DFT results

When the reaction N-H* + MoF6 → N-MoF5* + HF at a full inhibitor layer of acetic acid (bound by AcOH + NH2* → C2H3O2* + NH3; 4.3 per nm²) on a-Si<sub>3</sub>N<sub>4</sub> slab terminated by NH<sub>2</sub> (4.3 nm⁻²) and NH (4.3 nm⁻²) (1.16 nm² supercell) is calculated with r²SCAN+rVV10 (remark: one patch of a glass that a learned potential made; the slab has a lower form), the QTAIM charge of the reacting N atom at the transition state is -1.91 e, the QTAIM charge of the reacting H atom at the transition state is 0.63 e, the QTAIM charge of the reacting Mo atom at the transition state is 3.07 e and the QTAIM charge of the reacting F atom at the transition state is -0.70 e.